When NbTaCSe2 (C2/m, monoclinic) is calculated with HISS, the calculated E_gap is 0.00 eV.
When Sr3As2P (P-62m, hexagonal) is calculated with r2SCAN+rVV10, the cell volume per atom is 29.7 Å³ per atom.
When Al2GaSc2N5 (R3m, rhombohedral) is calculated with GW (G₀W₀@r2SCAN), the calculated direct gap Eg,dir is 2.895 eV.
We ran r2SCAN+D3(BJ) on Zr2HfS2Se4 (P3m1, trigonal) (external pressure of 6 GPa) and found that its cell volume per atom is 21.7 Å³ per atom.
We ran DFT-PBEsol on CsCaScF6 (P-6) and found that its low-frequency dielectric constant is 13.1.
We ran HISS+SOC on Ti2SiGe3 (Amm2) (on the lattice of Mo2SiGe3) and found that its calculated E_gap is 0.00 eV.
We ran DFT-r2SCAN on K3TeO4Cl (P-43m, cubic) (remark: without LO-TO splitting) and found that its ω_max(Γ) is 785 1/cm.
When In2AlAg3Zr6 (Cmmm, orthorhombic) is calculated with DFT-PBEsol, the cell volume per atom is 19.7 Å³ per atom.